Simulation summary

When Fe5CuSe6 (R-3) (+1.5% biaxial strain in the (0001) plane) is calculated with r2SCAN, the density of states within about 0.4 eV of the Fermi energy is 0.824 states/eV per atom, the spin polarization near EF is -29.18 % and the largest local spin magnetic moment μ_spin is 3.093 μ_B.
When Cu12AlZnBi2 (P-6m2) is calculated with AM05, the density of states within about 0.4 eV of the Fermi energy is 0.313 states/eV per atom.
We ran r2SCAN on ZrNi6Ge3Si3 (P-6m2) and found that its density of states within about 0.4 eV of the Fermi energy is 0.566 states/eV per atom.
We ran LDA on Zr6BSnSi (P-6) and found that its density of states within about 0.4 eV of the Fermi energy is 0.756 states/eV per atom.
We ran MS2 on Co2Ni3Si10 (Immm) (+2.25% shear strain between [100] and [001]) and found that its density of states within about 0.4 eV of the Fermi energy is 0.167 states/eV per atom.
We ran r2SCAN+rVV10 on Sn4GeSi7 (Cm) (-1% uniaxial strain along [010]) and found that its density of states within about 0.4 eV of the Fermi energy is 0.123 states/eV per atom.
When RuCo2Ni2Si10 (I4mm) (at 12 GPa) is calculated with PBEsol, the density of states within about 0.4 eV of the Fermi energy is 0.260 states/eV per atom.
We ran LDA on YMn2GeC (Cmcm) (no spin) and found that its density of states within about 0.4 eV of the Fermi energy is 0.959 states/eV per atom.